First-principles data

When monoclinic Pb4Ca2Se3S3 (space group P2/m) is calculated with PBEsol, the density ρ is 6.559 g/cm3, the average nearest-neighbor distance is 2.946 angstrom, the lattice constant a is 7.255 angstrom, the lattice constant b is 4.189 angstrom, the c-axis length is 10.35 angstrom and the conventional-cell β is 90.00 deg. We ran HSE06 on orthorhombic Zn4SnS3Se2 (space group Imm2) and found that its density ρ is 4.479 g/cm3, its average nearest-neighbor distance is 2.431 angstrom, its lattice constant a is 3.954 angstrom, its lattice constant b is 4.000 angstrom, its c-axis length is 29.74 angstrom and its mean bond length between the Sn site and its 4 nearest neighbours is 2.834 angstrom. When rhombohedral V2PtGe4 (space group R-3m) is calculated with r2SCAN, the density ρ is 8.162 g/cm3, the average nearest-neighbor distance is 2.551 angstrom, the lattice constant a is 3.751 angstrom, the c-axis length is 29.43 angstrom and the mean bond length between the V site and its 8 nearest neighbours is 2.659 angstrom. When ZrNbSe2Te2 (space group P3m1) is calculated with r2SCAN+rVV10, the density ρ is 6.297 g/cm3, the average nearest-neighbor distance is 2.716 angstrom, the lattice constant a is 3.729 angstrom, the c-axis length is 13.08 angstrom and the mean bond length between the Zr site and its 6 nearest neighbours is 2.774 angstrom.